{"formula": "isolated Rh adatom at an Sn-alloyed B-type step edge on Rh(111) (Sn in alternate edge sites)", "xc": "r²SCAN+rVV10", "remark": "the adatom is metastable, as it's lower once it enters or rearranges the surface; the slab's magnetism may be an artefact; the added element's arrangement is assumed", "energy at the step's foot relative to the terrace [eV]": -0.879}
{"formula": "lone Al adatom at a square-microfaceted A step on Cu(111)", "xc": "RPBE", "energy at the step's foot relative to the terrace [eV]": -0.719}
{"formula": "a single Ir adatom at an A step (with a square microfacet), with Al in every second site of its edge, of Ir(111)", "xc": "PBEsol", "remark": "the adatom is metastable, as it's lower once it enters or rearranges the surface; the added element's arrangement is assumed", "energy at the step's foot relative to the terrace [eV]": -1.784}
{"formula": "single nickel adatom at a close-packed step of Mo(110)", "xc": "r²SCAN+rVV10", "remark": "the slab's magnetism may be an artefact", "energy at the step's foot relative to the terrace [eV]": -0.542}